Calculated properties

- monoclinic BeCdZn$_2$Te$_4$ (Cm, No. 8): DFT (LDA) (remark: doubtful: it includes the strain energy of another functional's geometry) energy of mixing from BeZnTe2 and CdZnTe2 in the Cm structure 21.47 meV/atom